r2SCAN gives SnInO2 [R-3m, No. 166] a shortest In–O distance of 2.19 angstrom and a shortest Sn–O distance of 2.29 angstrom.
r2SCAN predicts that CuRu6P4 [P-6m2, No. 187] has a shortest Ru–P distance of 2.28 angstrom and a shortest Cu–P distance of 2.80 angstrom.
r2SCAN gives GaCe3 [Pm-3m, No. 221] a nearest-neighbour spacing d(Ce–Ce) of 3.32 angstrom and a shortest Ce–Ga distance of 3.32 angstrom.
r2SCAN predicts that Zn3Fe [P6_3/mmc, No. 194] has a nearest-neighbour spacing d(Zn–Zn) of 2.60 angstrom and a shortest Fe–Zn distance of 2.64 angstrom.
r2SCAN+rVV10 predicts that C8H12ClN3O3S [P2_1, No. 4] has a shortest H–Cl distance of 2.07 angstrom.
r2SCAN+rVV10 predicts that InScMgTe3 [Cmcm, No. 63] has a shortest Mg–Te distance of 2.72 angstrom, a shortest Sc–Te distance of 2.98 angstrom and a shortest In–Te distance of 3.38 angstrom.
r2SCAN gives Ga2PdY2 [P4/mbm, No. 127] a nearest-neighbour spacing d(Ga–Ga) of 2.60 angstrom, a shortest Pd–Ga distance of 2.72 angstrom and a shortest Y–Ga distance of 2.90 angstrom.
r2SCAN gives Ni3LaSi [P4mm, No. 99] a shortest Ni–Si distance of 2.28 angstrom and a shortest La–Ni distance of 3.00 angstrom.
r2SCAN gives Cs2KCdF6 [Fm-3m] a shortest Cd–F distance of 2.13 angstrom, a shortest K–F distance of 2.51 angstrom and a shortest Cs–F distance of 3.29 angstrom.
r2SCAN+rVV10 gives PaPtRbSe3 [Cmcm, No. 63] a shortest Pt–Se distance of 2.53 angstrom, a shortest Pa–Se distance of 2.80 angstrom and a shortest Rb–Se distance of 3.39 angstrom.
r2SCAN gives MgAgAl2 [Cmcm] a shortest Ag–Al distance of 2.63 angstrom and a shortest Mg–Ag distance of 2.72 angstrom.
r2SCAN predicts that Ga2Ru2SrB [P4/mmm, No. 123] has a shortest Ru–B distance of 2.10 angstrom, a shortest Ru–Ga distance of 2.56 angstrom and a shortest Sr–B distance of 2.84 angstrom.
r2SCAN predicts that OsV7 [I4/mmm, No. 139] has a nearest-neighbour spacing d(V–V) of 2.55 angstrom and a shortest V–Os distance of 2.58 angstrom.
r2SCAN predicts that AuZr3P [Cmcm, No. 63] has a shortest Zr–P distance of 2.52 angstrom and a shortest Zr–Au distance of 2.84 angstrom.
r2SCAN predicts that Cu2AuGa [Pmmn] has a nearest-neighbour spacing d(Cu–Cu) of 2.58 angstrom, a shortest Cu–Ga distance of 2.58 angstrom and a shortest Au–Ga distance of 2.69 angstrom.
r2SCAN gives SmNpN2Te [P21/m] a shortest Np–N distance of 2.01 angstrom, a shortest Sm–N distance of 2.36 angstrom and a shortest Sm–Te distance of 3.20 angstrom.
r2SCAN predicts that CuTl2F4 [I4/mmm, No. 139] has a shortest Cu–F distance of 1.88 angstrom and a shortest Tl–F distance of 2.85 angstrom.
r2SCAN predicts that Cu3BaAs2 [C2/m, No. 12] has a shortest Cu–As distance of 2.39 angstrom and a shortest Ba–As distance of 3.32 angstrom.
r2SCAN gives SrHgCd2F8 [Pmmm] a shortest Cd–F distance of 2.34 angstrom, a shortest Hg–F distance of 2.39 angstrom and a shortest Sr–F distance of 2.45 angstrom.
r2SCAN gives Hf6Si2P [P-62m, No. 189] a shortest Hf–P distance of 2.60 angstrom and a shortest Hf–Si distance of 2.73 angstrom.
r2SCAN predicts that TlPuAs2O8 [C2/m, No. 12] has a shortest As–O distance of 1.63 angstrom, a shortest Pu–O distance of 2.10 angstrom and a shortest Tl–O distance of 2.87 angstrom.
r2SCAN predicts that GaPd2Sr3 [Pnma, No. 62] has a shortest Pd–Ga distance of 2.50 angstrom, a shortest Sr–Pd distance of 3.11 angstrom and a shortest Sr–Ga distance of 3.22 angstrom.
r2SCAN gives MnCa2N3 [Cmce, No. 64] a shortest Mn–N distance of 1.73 angstrom and a shortest Ca–N distance of 2.40 angstrom.
r2SCAN gives ScRu2RhGa4 [R-3m] a shortest Rh–Ga distance of 2.54 angstrom, a shortest Ru–Ga distance of 2.58 angstrom and a shortest Sc–Ga distance of 2.71 angstrom.
r2SCAN+rVV10 gives Bi2Ba2Se5 [Ima2, No. 46] a shortest Bi–Se distance of 2.66 angstrom and a shortest Ba–Se distance of 3.21 angstrom.
r2SCAN+rVV10 gives BiIn2GaS6 [C2/c] a shortest Ga–S distance of 2.27 angstrom, a shortest In–S distance of 2.47 angstrom and a shortest Bi–S distance of 2.80 angstrom.
r2SCAN predicts that Al2Pd6Ge [P4_2/mnm, No. 136] has a shortest Pd–Ge distance of 2.50 angstrom and a shortest Pd–Al distance of 2.58 angstrom.
r2SCAN gives AlCu5La12 [Immm, No. 71] a nearest-neighbour spacing d(Cu–Cu) of 2.55 angstrom, a shortest La–Cu distance of 2.95 angstrom and a shortest La–Al distance of 3.44 angstrom.
r2SCAN+rVV10 predicts that C7H6O4S3 [P2_1/c, No. 14] has a shortest C–H distance of 1.08 angstrom, a shortest C–O distance of 1.21 angstrom, a nearest-neighbour spacing d(C–C) of 1.36 angstrom and a shortest C–S distance of 1.64 angstrom.
r2SCAN gives Ru2CaGeN [Cmcm, No. 63] a shortest Ru–N distance of 1.83 angstrom, a shortest Ru–Ge distance of 2.50 angstrom and a shortest Ca–N distance of 2.67 angstrom.
r2SCAN+rVV10 gives AmTl3Se3 [P2_1/m, No. 11] a shortest Am–Se distance of 2.89 angstrom and a shortest Tl–Se distance of 3.01 angstrom.
r2SCAN predicts that Ba2Pt3AgGa4 [P-4m2] has a shortest Pt–Ga distance of 2.60 angstrom, a shortest Ag–Ga distance of 2.61 angstrom and a shortest Ba–Ga distance of 3.44 angstrom.